* clean Cu(111), surface Cu atom (bonded to 9 Cu, and to Al of the adsorbate; 0.1 Å above the adsorbate-free surface's top heavy atom) beside the adsorbed product of the step AlMe2(OiPr) → AlMe(OiPr)* + Me*, adsorbed at a surface density of 1.14 × 10¹⁴ per cm²: r2SCAN ΔSCF on r2SCAN+rVV10 geometries (remark: its lab check passed, but had no case like this; the product may have lower forms) Cu 2p3/2 binding energy (referenced to the Fermi level, calibrated to one measured line) 932.56 eV, binding energy offset of the copper 2p3/2 photoemission peak from the substrate's own peak -0.24 eV, initial-state contribution to the Cu 2p3/2 core-level shift relative to the substrate peak -0.29 eV, final-state (screening) contribution to the Cu 2p3/2 binding energy shift from the substrate line 0.05 eV
* clean Cu2O(111), surface Cu atom (bonded to H and O, and to C of the adsorbate; 0.6 Å below the adsorbate-free surface's top heavy atom) beside reacted AlEt3 (split into C4H10Al (on Cu and O) and C2H5O (with O from the slab, with no bond to the surface)), adsorbed at a surface density of 0.81 × 10¹⁴ per cm²: HSE06 ΔSCF on r2SCAN+rVV10 geometries (remark: its lab check passed, but had no case like this; another termination may be more stable; the surface is metastable, as it has a lower form; its calibration, in a metal, may not carry over; other products may be lower; less sure for a transition metal in a compound) Cu 2p3/2 binding energy (referenced to the vacuum level of the adsorbate-free surface, calibrated to one measured line) 938.21 eV